Computed values

With HSE06, we obtain for a (100)-oriented surface of Cs2PdH4 [P42/mnm] (12.2 Å film) a distance between the film's outermost nuclei of 11.13 Å and a shortest distance between two atoms of 1.633 Å.
With PBEsol, we obtain for a (010)-oriented surface of Fe5Ni [C2/m] (3.6 Å film) (remark: not the ground state) a density of states within about 0.2 eV of the Fermi level of 1.053 states/eV per atom, a spin polarisation near the Fermi level of -59.92 % and a largest spin moment on one atom of 2.822 μB.
With vdW-DF3-opt2, we obtain for a (110)-oriented surface of NaTl2AlF6 [Fm-3m] (11.7 Å film) (remark: doubtful: it includes the strain energy of another functional's geometry) a surface energy of 0.47 J/m².
With optPBE-vdW, we obtain for Si substituting for Bi (next to 6 Cu) in AuCu5Sn4Bi2 [P3m1] (1 in 6) a substitution energy of 0.38 eV.
With r2SCAN, we obtain for Nb2GaC MAX phase [P63/mmc] a volume of 14.4 Å³ per atom.
Calculations on a Co_S center (site 3 of 8) in AsS2 [P21] (1 in 16) with HSE06 (remark: doubtful: it includes the strain energy of another functional's geometry) yield a substitution energy of 0.85 eV.
Calculations on a (001)-oriented surface of VNbO4 [P2/c] (10.0 Å film) with r2SCAN yield a largest spin moment on one atom of 1.580 μB.
With r2SCAN, we obtain for an Al_Si center (next to 5 Ni and 4 Pt) in PtNi3Si2 [P4mm] (1 in 8) a lattice constant a of 3.477 Å, a lattice constant c of 5.990 Å, a mean distance from the doped site to its 9 nearest neighbours of 2.473 Å and a change in volume per atom of 0.525 %.
With HSE06, we obtain for a (100)-oriented surface of lithium tungstate-IV (9.8 Å film) a surface energy of 0.30 J/m².
Calculations on W2Mo2CrC5 [Amm2] with GAM yield a density of states within about 0.4 eV of the Fermi level of 0.233 states/eV per atom.
Calculations on AgPd11Cu4B2 [Pm] (close pair) with PET-MAD-S 1.6 (machine-learned potential) (remark: doubtful: the cells may differ in a second way, such as a distortion that only some of them made, so their differences needn't come from the stated change) yield an interaction energy of the pair (negative for attraction) of 0.052 eV.
Calculations on a (11-20)-oriented surface of ordered Sr0.5Ca0.5Si2 [P-3m1] (5.9 Å film) with PBEsol yield a surface energy of 0.84 J/m².
Calculations on a Mn_Ni center in Nb3NiS6 [P6322] (1 in 4) with r2SCAN yield a substitution energy of -1.32 eV.
Calculations on Mg2B [P-3m1] with r2SCAN yield a density of states within about 0.4 eV of the Fermi level of 0.280 states/eV per atom.
Calculations on Li2BF5 [Fddd] with r2SCAN yield a lattice constant a of 7.257 Å, a lattice constant b of 7.265 Å and a lattice constant c of 11.86 Å.
Calculations on a (110)-oriented surface of HfTiAuCu [P4mm] (4.6 Å film) with r2SCAN yield a work function of 4.28 eV.
With PBEsol, we obtain for a neutral Zr vacancy (6-fold site) in Zr4ZnN3 [P63/mmc] (48-atom cell) a density of states within about 0.4 eV of the Fermi level of 0.469 states/eV per atom.
With SevenNet-0 (machine-learned potential), we obtain for ScRhCoIn [F-43m] a shear modulus (Hill average) of 24.11 GPa, a Young's modulus (Hill average) of 68.10 GPa, an elastic constant C11 of 140.3 GPa, an elastic constant C12 of 123.7 GPa, an elastic constant C44 of 47.34 GPa and a Poisson's ratio (Hill average) of 0.412.
Calculations on Fe5Pd7 [C2/m] with r2SCAN yield a volume of 14.0 Å³ per atom.
With PET-OMat-S (machine-learned potential), we obtain for ordered Cs0.5Rb0.5Se3 [P1] a shear modulus (Hill average) of 3.99 GPa, a Young's modulus (Hill average) of 10.25 GPa, a highest zone-centre vibration of the computed cell of 252.1 cm⁻¹, an energy of mixing from CsSe3 and RbSe3 in the P-1 structure of 2.571 meV/atom, a Poisson's ratio (Hill average) of 0.283 and a longitudinal speed of sound in a polycrystal of 1.851 km/s.
With r2SCAN+D3(BJ), we obtain for a (11-20)-oriented surface of TiWN2 [P3m1] (4.6 Å film) a density of states within about 0.2 eV of the Fermi level of 0.380 states/eV per atom.
With r2SCAN, we obtain for a Na_Ga center in InGaZnO4 (IGZO) [R3m] (1 in 4) a lattice constant a of 3.368 Å, a lattice constant c of 25.23 Å, a mean distance from the doped site to its 5 nearest neighbours of 2.156 Å and a change in volume per atom of 1.347 %.
With r2SCAN+SOC, we obtain for a Sn_In center (site 1 of 3) in AuInBi [P3m1] (1 in 12) (remark: doubtful: this method may have relaxed the cell to another structure than the given one) a density of states within about 0.4 eV of the Fermi level of 0.394 states/eV per atom.
With PET-OMat-S (machine-learned potential), we obtain for Sn2Ge8S2TeSe7 [Pm] an elastic Debye temperature of 220.3 K.